| Crystal | Space group | System | Theory | Remark | Result | lab value |
|---|---|---|---|---|---|---|
| F<sub>2</sub>Ru<sub>3</sub>Se<sub>5</sub> | #4 | - | r²SCAN+rVV10 | - | cell volume per atom 17.5 Å^3/atom | - |
| Mg3TiO5 | R-3m | - | r²SCAN+rVV10 | - | total magnetic moment per atom 0.00 μ_B/atom | - |
| CuFeGaO<sub>5</sub>Rh | #156 | - | r²SCAN+U+rVV10 | - | theoretical VBM–CBM gap 0.80 eV | - |
| GeMg<sub>2</sub>P<sub>4</sub>Sn | #82 | - | DFT (r2SCAN) | - | modulus of elasticity in shear 32 GPa; E 83 GPa | - |
| LiO<sub>3</sub>W | #9 | - | r²SCAN+U | the magnetic order is undecided | maximum local moment m<sub>max</sub> 0.48 μ_B; μ<sub>0M</sub> 0.23 T; magnitude of the spin polarisation of the Fermi-level density of states 100 %; ferromagnetic stabilization energy relative to the lowest competing magnetic order 1 meV per magnetic atom | - |
| YNiZn4 | Cccm | - | a learned potential, at 300 K with vibrations, on a structure that the potential relaxed and DFT didn't | - | mean atomic volume at T = 300 K from a machine-learned force field with lattice vibrations 16.29 Å^3/atom | - |
| La<sub>2</sub>O<sub>9</sub>Re<sub>3</sub> | #176 | - | hybrid DFT (HSE06) | - | maximum local moment m<sub>max</sub> 1.34 μ_B; μ<sub>0M</sub> 0.00 T; ferromagnetic stabilization energy relative to the lowest competing magnetic order -131 meV per magnetic atom | - |
| Na<sub>2</sub>O<sub>2</sub>STi | #63 | - | hybrid DFT (HSE06) | - | theoretical VBM–CBM gap 3.57 eV | - |
| Fr<sub>3</sub>PbPt<sub>2</sub>RaSb<sub>3</sub> | #6 | - | r²SCAN+rVV10 | - | bulk modulus B<sub>0</sub> 21 GPa | - |
| CMoV | #29 | - | DFT (r2SCAN) | - | E<sub>form</sub> -0.38 eV/atom | - |
| Mn<sub>3</sub>Pd<sub>12</sub>Ta | #123 | (114)-oriented surface | DFT (r2SCAN) | - | vacuum work function 4.76 eV | - |
| CCaCo | #131 | - | DFT (r2SCAN) | the magnetic order is undecided | total magnetic moment per atom 0.34 μ_B/atom | - |
| Y2ScNi2Bi5 | R-3m | - | r²SCAN+rVV10 | - | E<sub>form</sub> -0.53 eV/atom | - |
| Cs3Ag3As2 | R-3m | - | r²SCAN+rVV10 | - | cell volume per atom 32.1 Å^3/atom | - |
| P<sub>2</sub>S<sub>4</sub>Se | #82 | - | TASK | - | theoretical energy difference ΔE<sub>g</sub> between the smallest direct and fundamental band gaps in TASK 0.01 eV | - |
| LaO<sub>5</sub>W | #2 | - | r²SCAN+rVV10 | - | cell volume per atom 12.9 Å^3/atom | - |
| Fe<sub>4</sub>KO<sub>8</sub> | #87 | - | DFT (r2SCAN) | - | calculated density 4.62 g cm⁻³; ΔE vs. competing phases 25 meV/atom; atomization energy per atom 4.79 eV/atom; N(E<sub>F</sub>) 0.45 per eV per atom | - |
| In<sub>3</sub>Na | #62 | (010)-oriented surface | DFT (r2SCAN) | - | surface energy 0.40 J/m^2 | - |
| La<sub>2</sub>O<sub>4</sub>Sn | #14 | - | r²SCAN+rVV10 | - | E<sub>form</sub> -3.01 eV/atom | - |
| ordered Cs<sub>0.75</sub>Rb<sub>0.25</sub>Au | #194 | - | hybrid DFT (HSE06) | - | theoretical VBM–CBM gap 3.06 eV | - |
| O<sub>7</sub>PTmW | #6 | - | r²SCAN+rVV10 | 4f moments left out | total magnetic moment per atom 0.00 μ_B/atom | - |
| Cr2ZnGe | Fm-3m | - | DFT (r2SCAN) | - | cell volume per atom 14.6 Å^3/atom | - |
| antifluorite GeMg<sub>2</sub> | #225 | - | DFT (r2SCAN) | - | E<sub>form</sub> -0.35 eV/atom | formation enthalpy -0.3979 eV/atom (298 K) |
| CFe<sub>6</sub> | #12 | - | DFT (r2SCAN) | - | self-consistent anisotropy field B<sub>a</sub> at the r2SCAN level 0.1 T; hardness parameter κ from self-consistent r2SCAN calculations 0.16; theoretical limit of the maximum energy product (self-consistent r2SCAN) 206 kJ/m³; r²SCAN-calculated μ_0M_s 2.29 T | - |
| PtSe<sub>5</sub>Y<sub>2</sub> | #12 | - | r²SCAN+rVV10 | - | E<sub>form</sub> -1.36 eV/atom | - |
| CaMgMnN2 | P-3m1 | - | hybrid DFT (HSE06) | - | total magnetic moment per atom 0.00 μ_B/atom | - |
| ZrMnSi | Pnma | - | DFT (PBEsol) | - | theoretical VBM–CBM gap 0.00 eV | - |
| Fe2TaAl | Cm | (001) surface | DFT (r2SCAN) | - | surface energy 2.28 J/m^2 | - |
| Ga<sub>2</sub>O<sub>3</sub>Si | #162 | - | DFT (r2SCAN) | - | cell volume per atom 12.5 Å^3/atom | - |
| Ni<sub>2</sub>Pd<sub>3</sub> | #123 | - | DFT (r2SCAN) | - | maximum local moment m<sub>max</sub> 1.10 μ_B; μ<sub>0M</sub> 0.44 T; magnitude of the spin polarisation of the Fermi-level density of states 68 %; ferromagnetic stabilization energy relative to the lowest competing magnetic order 9 meV per magnetic atom | - |
| Sc2Si | Pmma | - | DFT (r2SCAN) | - | E<sub>form</sub> -0.68 eV/atom | - |
| Al<sub>2</sub>C<sub>2</sub>Ca | #164 | - | DFT (r2SCAN) | - | cell volume per atom 13.0 Å^3/atom | - |